Computed values

According to r²SCAN, Cu2HgGeTe2S2 (space group C2) has a calculated density of 6.23 g/cc, an energy relative to competing phases of 59 meV atom⁻¹ and an atomization energy per atom of 3.05 eV atom⁻¹. According to r²SCAN, the H_i defect in B8 AlP has a binding energy Eb of one inserted H atom of -0.84 eV, an effective volume of one added hydrogen atom of 8.9 Å^3 and a change in total magnetic moment of the cell on adding one H atom of 0.00 μ_B. According to the study of doping limits (r2SCAN, against HSE06's band edges), stannite CuZn2InS4 has an n-type dopability limit below the conduction-band minimum (CBM) of 0.43 eV, a Fermi-level limit for hole doping, measured upward from the top of the valence band of 0.43 eV and a larger of the n-type and p-type doping limits of 0.43 eV. According to r2SCAN+rVV10, the (130) surface of CsPrZnSe3 (space group Cmcm) has an E_surf of 0.40 J/m². According to r2SCAN+U, at the ground state's structure, perovskite LaScO3 has an estimated energy of the trivalent cerium 5d state below the bottom of the conduction band of 0.01 eV. At the r²SCAN level, V12RhGe3 (space group Pmmm) shows a cell volume per atom of 13.3 Å³ per atom. At the r²SCAN level, hexagonal BaAg5 (space group P6/mmm) shows an incompressibility of 62 GPa. At the r²SCAN level, Sc6O5 (space group C2/m) shows a cell volume per atom of 12.1 Å³ per atom. According to GGA-PBEsol, hexagonal ThIrGa (space group P-62m) has a cell volume per atom of 20.0 Å³ per atom. According to a learned potential, on slabs that it relaxed and DFT didn't, orthorhombic ScTi (space group Pbcm) has a mean surface energy γ of the equilibrium morphology (slabs relaxed by ML force field, not by DFT) of 1.602 J/m², a relative area of the predominant {hkl} family on the equilibrium crystal shape (ECS), from MLIP-optimized slabs without DFT reoptimization of 32 %, a flatness of the Wulff polyhedron based on surface slabs relaxed only with a machine-learned force field of 1.36, an elongation of the equilibrium crystal shape from slabs relaxed with a machine-learned potential rather than DFT of 1.02 and an ECS sphericity from MLFF-relaxed slabs without DFT relaxation of 0.93. At the r²SCAN level, the trigonal Ba3Sc2WO9(01-11) surface (space group P-3m1) (on: cation) (remark: with the H2O split) shows a H2O adsorption energy at a metal or metalloid cation site of -1.56 eV and a cation-site adsorption energy of H2O relative to that of NH3 of -0.52 eV. According to the study of a defect in DD-RSH-CAM (with r2SCAN's lattice and size correction), the V_Cd defect in rhombohedral CdGa4As4Se (space group R3m) has a deepest defect level from the nearest band edge (DD-RSH-CAM) of 0.64 eV. At the r²SCAN level, tetragonal Ta4GaSi (space group P4/mcc) shows an elongation of the Wulff shape of 1, a degree of flatness of the equilibrium particle shape of 1.1, a surface area fraction of the dominant form on the equilibrium crystal shape of 40.8 %, a weighted surface energy of the Wulff shape of 2.66 J/m², a formation energy ΔEf for a 5 nm crystallite of -0.131 eV atom⁻¹ and a sphericity of the Wulff shape of 0.97. At the r²SCAN level, the (10-10) surface of Ce2Co12P7 (space group P-6) shows an E_surf of 1.74 J/m². According to r²SCAN, the orthorhombic Ca2Sb2O7(001) surface (space group Imma) (remark: perhaps lowered by a distortion) has an E_surf of 1.66 J/m². According to r²SCAN, LaAuAl (space group Pnma) has a formation energy from the elements of -0.80 eV atom⁻¹. At the r2SCAN+rVV10 level, orthorhombic Ba3Pd2Bi7 (space group Cmmm) shows a formation energy from the elements of -0.67 eV atom⁻¹. At the r²SCAN level, the orthorhombic Rb5YO4(010) surface (space group Pmmn) shows an E_surf of 0.39 J/m². At the r2SCAN+D4 level, monoclinic BiSb7Te12 (space group C2/m) shows a calculated band gap of 0.39 eV. At the r²SCAN level, monoclinic Y5W2O12 (space group C2/m) shows an incompressibility of 173 GPa. At the r²SCAN level, monoclinic Ba2ZnO3 (space group C2/c) shows an incompressibility of 83 GPa. According to r²SCAN, the C_i defect in orthorhombic Ta3GaC (space group Cmcm) has a binding energy Eb of one inserted C atom of -1.43 eV, an effective volume of one added carbon atom of 8.4 Å^3 and a change in total magnetic moment of the cell on adding one C atom of 0.00 μ_B. At the r²SCAN level, the monoclinic Y2Nb2C3(20-1) surface (space group C2/m) shows an E_surf of 1.96 J/m². At the r²SCAN level, monoclinic FeCoSb4 (space group P2/m) shows a calculated density of 8.19 g/cc, an energy relative to competing phases of 94 meV atom⁻¹, an atomization energy per atom of 3.26 eV atom⁻¹ and a density of states at the Fermi energy of 0.20 per eV per atom.